Al₂Rh₃Mo (space group No. 123) was studied in GGA-PBEsol, where its incompressibility equals 240 GPa.
Within GGA-PBEsol, Nb3Si5C8 (space group P3m1) is found to have an average volume per atom of 11.7 Å³ per atom.
GdOH (space group No. 166) (+3% biaxial strain parallel to (0001), zero out-of-plane strain) was studied in HSE, where its net spin moment equals 2.33 μ_B/atom.
Within PET-MAD-S 1.6 (machine-learned potential), AlInSrF₆ (space group No. 149) is found to have a formation energy of -3.47 eV/atom.